Hf2ZrS4Se2 (P-3m1), Vac_{Se}×, 36-site supercell by M05-2X (remark: doubtful: the moment doesn't fit the electron count, so bands are partly filled on this k-mesh) → calculated largest Eg near the Fermi energy 0.543 eV, calculated energy of the lowest unoccupied state relative to the highest occupied state 0.000 eV, total spin magnetic moment of the cell 1.5 μB, max. atomic spin moment ms 0.206 μB